{"compound": "hydroxylated monoclinic HfO2(-111) surface (2.3 terminal OH/nm², 2.3 bridging OH/nm²)", "system": "surface Hf atom (bonded to 6 O, and to O of the adsorbate; 1.7 Å below the adsorbate-free surface's top heavy atom) beside the adsorbed product of the step O-HfCl3* + H2O → O-HfCl2(OH)* + HCl (earlier: HfCl4 binds at O-H and loses Cl as HCl), adsorbate coverage of 0.76 per nm²", "method": "r2SCAN ΔSCF on r2SCAN+rVV10 geometries", "remark": "its lab check passed, but had no case like this; the product may have lower forms; less sure for a transition metal in a compound", "core-level Hf 4f7/2 binding-energy shift (relative to the substrate's own line) [eV]": 0.09, "initial-state part of the Hf 4f7/2 shift (relative to the substrate's own line) [eV]": 0.00, "final-state (screening) part of the Hf 4f7/2 shift (relative to the substrate's own line) [eV]": 0.09}